Computed values

tetragonal ordered Sn0.5Ge0.5P (space group I-42d, tetragonal) / optB88-vdW / formation energy: 0.15 eV atom⁻¹
Y3Pd2Cd4 (space group C2/m) / r2SCAN / formation energy: -0.56 eV atom⁻¹
tetragonal Rb3RhO4 (space group I4/mmm, tetragonal) / SCAN (remark: doubtful: it includes the strain energy of another functional's geometry) / formation energy: -1.20 eV atom⁻¹
CrPd2Ag6 (space group C2/m) / r2SCAN (remark: doubtful: it includes the strain energy of another functional's geometry) / formation energy: -0.01 eV atom⁻¹